Simulation summary

slab model of the orthorhombic Pca21 ZrO2 (110) surface (free-standing, 8 cation layers), top and bottom surfaces each with 3 adsorbed HF per 37 Å² cell, polar direction c by LDA on r2SCAN+rVV10 geometries (remark: not checked against measurements) → surface formation energy (mean of both faces, relative to the crystal and free HF at 0 K) -1.2 J m⁻², formation energy relative to monoclinic P21/c bulk and gas-phase HF at 0 K -305.1 meV per cation, relative energy of the parent bulk polymorph, referenced to bulk monoclinic P21/c 40.1 meV per cation, E_ads per HF on the clean slab (negative if exothermic) -2.252 eV
freestanding (100)-oriented monoclinic Hf0.5Zr0.5O2 (P21/c) thin film with a thickness of 2 cation layers, bare, with alternating planes of hafnium and zirconium by r2SCAN+rVV10 (remark: not checked against measurements) → surface formation energy (mean of both faces) 1.9 J m⁻², E_rel (reference: bulk monoclinic P21/c) 1641.1 meV per cation, abs. face-to-face vacuum-level offset 0.00 eV
slab model of the orthorhombic Pca21 HfO2 (101) surface (free-standing, 8 cation layers), polar c axis, F⁻ adsorption on the positive face and F-for-O substitution on the negative face, 1 of each per 36 Å² surface cell by HSE06 on r2SCAN+rVV10 geometries (remark: not checked against measurements) → surface formation energy (mean of both faces, relative to the crystal and free HF and H2O at 0 K) 1.0 J m⁻², formation energy relative to bulk monoclinic P21/c and gas-phase HF and H2O at 0 K 363.4 meV per cation, relative energy of the parent bulk polymorph, referenced to bulk monoclinic P21/c 72.4 meV per cation, reaction energy per pair of surface charges added to the bare film, consuming HF and releasing H2O (negative = favorable) -4.083 eV, vacuum level step across the film (positive-polarization side minus negative-polarization side) -0.58 eV, IP − IP_bare (each from the bulk valence band edge and averaged over both faces) 0.63 eV